When the band of the antisymmetric C-H stretch of CH3 bonded to N (the highest in wavenumber of 3 such; one mode per cell) at the reacting site after the step O-H* + O-Hf(C5H5)(NMe2)2* → (O)2Hf(C5H5)(NMe2)* + HNMe2 (earlier: HfCp(NMe2)3 binds at O-H and loses NMe2 as HNMe2) on amorphous SiO2 with 4.1 OH per nm² (1.5 nm² cell) is calculated with r²SCAN+rVV10 (remark: not checked against measurements; one small patch, and a learned potential made the glass; the product may have lower forms), the out-of-plane IR intensity per cell is 0.3 km/mol.
When the band of the rock of NH2 bonded to Mo (one mode per cell) at the reacting site after the step N-MoCl4* + NH3 → N-MoCl3(NH2)* + HCl (earlier: MoCl5 binds at N-H and loses Cl as HCl; one surface proton had also moved) on (0001)-oriented β-Si3N4 with 6.0 NH2 and 6.0 NH surface species per nm² (supercell cross-section 1.5 nm²) is calculated with DFT-PBEsol (remark: not checked against measurements; the product may have lower forms), the out-of-plane IR intensity per cell is 0.1 km/mol.
When the band of the twist of SiH2 bonded to two Si (mixed with the wag of SiH2 bonded to two Si; one mode per cell) at the reacting site after the step Si2H6(g) → Si2H5* + H* (at the two atoms of one dimer (bare Si and bare Si)) on clean Si0.75Ge0.25(001)-2×1 (supercell cross-section 2.4 nm²) is calculated with r²SCAN+rVV10 (remark: not checked against measurements; this method's intensities are noisy on Si and Ge, and weak ones by twofold or more; the product may have lower forms), the out-of-plane IR intensity per cell is 0.2 km/mol.
When the band of the antisymmetric C-H stretch of CH3 bonded to Si (2 modes per cell) at the reacting site after the step SiH3CH3(g) → SiH2CH3* + H* (at the two atoms of one dimer (bare Si and bare Si)) on (2×1) reconstruction of clean Si(001) (supercell cross-section 2.4 nm²) is calculated with rev-vdW-DF2 (remark: not checked against measurements; the product may have lower forms), the out-of-plane IR intensity per cell is 2.8 km/mol.
We ran rev-vdW-DF2 on the band of the scissor of NH2 bonded to Al (one mode per cell) at the reacting site after the step N-H* + Hf(NEtMe)4 → N-Hf(NEtMe)3* + HNEtMe on NH2/H-terminated AlN(10-10) (one NH2 on each surface Al, one H on each surface N) (supercell cross-section 0.9 nm²) (remark: not checked against measurements; the product may have lower forms) and found that its out-of-plane IR intensity per cell is 5.5 km/mol.
We ran rev-vdW-DF2 on the band of the umbrella of CH3 bonded to O (3 modes per cell) at the reacting site after the step O-H* + Hf(OMe)4 → O-Hf(OMe)3* + MeOH on hydroxylated monoclinic HfO2(-111) with terminal and bridging OH densities of 2.3 and 2.3 nm⁻² respectively (supercell cross-section 1.3 nm²) (remark: not checked against measurements; the product may have lower forms) and found that its out-of-plane IR intensity per cell is 2.2 km/mol.
We ran r²SCAN+rVV10 on the band of the torsion of OH bonded to Ge (the lower in wavenumber of 2 such; one mode per cell) at the reacting site after the step O-H* + Hf(NEtMe)4 → O-Hf(NEtMe)3* + HNEtMe on OH/H-terminated Ge(100)-(2×1) (one of each per dimer, all OH on the same side of the dimer row) (supercell cross-section 1.3 nm²) (remark: not checked against measurements; this method's intensities are noisy on Si and Ge, and weak ones by twofold or more; the product may have lower forms) and found that its out-of-plane IR intensity per cell is 2.0 km/mol.